DFT results

When Ni7Li3Cu2 (space group Pmm2) is calculated with WC (remark: doubtful: it includes the strain energy of another functional's geometry), the mixing energy relative to Ni7Cu5 and Ni7Li5 in the Pmm2 structure is -24.16 meV/atom. We ran HSE06 on orthorhombic Ni7LiCu4 (space group Pmm2) (remark: doubtful: it includes the strain energy of another functional's geometry) and found that its mixing energy relative to Ni7Cu5 and Ni7Li5 in the Pmm2 structure is -13.82 meV/atom.